Q: What does vdW-DF-cx give for monoclinic HfPtSe$_{4}$ in #12?
A: The formation energy is -0.79 eV per atom.

Task: estimate the r2SCAN+rVV10 result for tetragonal Ag$_{8}$Pb in #139.
Answer: formation energy 0.04 eV per atom